Computed values

compound	system	method	remark	result
N_O+F near the a-SiO2/a-InGaZnO4 interface (model 2)	depth in a-InGaZnO4 = 6.4 Å, relative to interface 1	TASK	one site in one model; the glass itself may hold the carrier; a nearby site is lower; a lower state of another sort isn't counted; includes a wider rearrangement of the stack; an unsure charge correction; the same calculation in HSE06 missed its lab check	(+4/+3) charge transition level above the VBM of amorphous InGaZnO4 0.44 eV
interstitial O near the interface of amorphous Al2O3 on amorphous InGaZnO4	5.3 Å into the amorphous InGaZnO4 from interface 2, bonded to 1 Ga + 1 O + 1 Zn at charge +2, bonded to 1 Ga + 2 In at charge -2	HISS	one site in one model; not converged with the cell's size; its depth differs with its charge; the same calculation in HSE06 missed its lab check	(0/-2) charge transition level above the VBM of amorphous InGaZnO4 2.40 eV